First-principles data

crystal  space group  case  experimental value  functional  remark  result
8H-zinc sulfide  P6₃mc  +2.4% (112̄0) biaxial strain, out-of-plane dimension fixed  unstrained ZnS (phase not stated): hole mass = 0.58 m_e  r2SCAN  -  hole conductivity effective mass (directional harmonic mean) 0.476 mₑ; total energy per atom referenced to zero strain 11.88 meV/atom; average in-plane normal stress (+ tensile, − compressive) 4.030 GPa
Ru5 W2  R3̄m  -  -  PET-OMAD-S (machine-learned potential)  -  bulk modulus B 312 GPa
Br4 Cd1 Na2  Cmmm  uniaxially strained by -2.25% along [001], zero transverse strain  -  Hartree-Fock  -  strong-absorption onset (α = 10 μm⁻¹) 11.51 eV; optical reflectance for 589 nm light 4.103 %; index of refraction n for 589 nm light 1.508; Im(ñ) at 589 nm 0.000; index of refraction n for 193 nm light 1.576; Im(ñ) at 193 nm 0.000
Pb2SnS3  Amm2  -  -  optPBE-vdW  -  calculated minimum direct energy gap 0.767 eV
W2 Zr3  I4/mmm  -0.8% strain applied along the [001] axis  -  r²SCAN+SOC  -  volume 19.8 Å^3/atom
AuAlTiSe4  I-4  -  -  PBEsol  -  strong-absorption onset (α = 10 μm⁻¹) 1.299 eV; optical reflectance for 589 nm light 38.37 %; index of refraction n for 589 nm light 3.296; Im(ñ) at 589 nm 1.714; index of refraction n for 193 nm light 1.932; Im(ñ) at 193 nm 1.535
Ni3 Se4 V1  P4̄2m  -  -  r2SCAN  -  formation energy per atom -0.41 eV/atom
Al2 O6 Sr1 Zr1  R32  -  -  LDA  -  calculated energy gap 3.47 eV
C1 Pb2 Si1  R3m  under an applied pressure of 0.5 GPa  -  r2SCAN  -  lattice constant a 3.380 angstrom; lattice parameter c 52.36 angstrom; density ρ 8.739 g/cm³; avg. NN distance rNN 2.376 angstrom; shortest Si–neighbor distance in the first coordination shell 1.772 angstrom; longest Si–neighbour distance in the first coordination sphere 2.007 angstrom
Mo4IrRhCu2  P4/mmm  -3% biaxial strain in the (001) plane  -  r2SCAN  -  volume 13.7 Å^3/atom
L12 uranium trialuminide  -  -  -  TM  not the ground state  net spin moment 0.60 μB/atom
K2NiF4-type dicalcium silicate  -  under an applied pressure of 8 GPa  -  HSE06  -  dilatation ΔV/V -4.068 %